We ran HSEsol on ordered Si$_{0.5}$Ge$_{0.5}$ (space group P4$_3$22, No. 95) (ε = +2.4% along [001], all other strain components zero) and found that its theoretical band-gap energy is 0.91 eV. Experiment gives Si0.5Ge0.5 (alloy, amorphous) an optical gap of 1.43 eV (film, hydrogenated a-Si,Ge:H, about 50 at.% Ge, magnetron sputtered, Tauc plot).